Task: estimate the DFT (r2SCAN) result for Sc3SiSe2 (space group Immm).
Answer: phonon-limited resistivity at 300 K along the most conductive direction (r2SCAN) 16.70 μΩ cm, ratio of the largest to the smallest principal resistivity calculated with r2SCAN 1.28, ρ_ph(77 K) from Ziman's formula with r2SCAN 2.17 μΩ cm, temperature coefficient of resistivity (TCR) due to electron-phonon scattering at 300 K, calculated with r2SCAN 0.385 % per K, Drude mean free time of electrons at 300 K from the r2SCAN functional 16.5 fs and plasma energy ħω_p (r2SCAN) 3.93 eV